Q: What does r2SCAN+rVV10 give for tetragonal (P42/nmc) HfO2 with Ca on 6.25% of the cation sites and Ta on 12.5% of the cation sites (stress-free, one quasi-random Hf26Ta4Ca2O64 cell) (remark: the tetragonal cell is distorted, and is tetragonal only on average)?
A: The Q$_{Bader}$(Ta), mean is 3.02 e, the Q$_{Bader}$(Hf), mean is 2.73 e, the Q$_{Bader}$(Ca), mean is 1.59 e and the Q$_{Bader}$(O), mean is -1.35 e.